We ran rev-vdW-DF2 on HLiO2Pb in P4/nmm, no. 129 and found that its ΔEf is -1.4 eV/atom. We ran DFT (r2SCAN) on Sb3Sn4 in R-3m, no. 166 and found that its electron-phonon resistivity at 300 K along the direction of highest conductivity is 14.46 μΩ cm, its resistivity anisotropy ρ_max/ρ_min is 2.32, its phonon-limited resistivity at 77 K from the Ziman formula (r2SCAN) is 3.75 μΩ cm, its r2SCAN relative temperature coefficient of the electron-phonon resistivity, d(ln ρ)/dT, at 300 K is 0.343 % per K, its r2SCAN Drude scattering time τ at 300 K is 8.6 fs and its Drude plasma frequency calculated with r2SCAN is 5.64 eV. When AgTeS in P213 is calculated with PBEsol with the coupling to phonons, the Sommerfeld constant γ is 8.17 mJ/(mol K²). We ran DFT (r2SCAN) on Cu3Sb4Y3 in I-43d, no. 220 and found that its computed minimum direct band gap is 0.47 eV. When O6SnZr2 in C2/m, no. 12 is calculated with DFT (r2SCAN), the optical dielectric constant calculated with r2SCAN is 4.44. We ran r2SCAN+rVV10 on Al2Li3 in R-3m, no. 166 and found that its ΔEf is -0.2 eV/atom. We ran r2SCAN+rVV10 on Zn2P2Se6 (zinc phosphorus triselenide) in R-3, no. 148 and found that its calculated density is 4.86 g cm⁻³, its formation energy with respect to competing phases is -14 meV atom⁻¹ and its crystal binding energy relative to isolated atoms is 3.05 eV/atom. We ran HSE06, on the structure from r2SCAN, of the electrons alone, at long wavelengths on zircon-type scandium arsenate in I41/amd, no. 141 and found that its index of refraction calculated with HSE06 is 1.891 and its Δn (HSE06) is 0.135.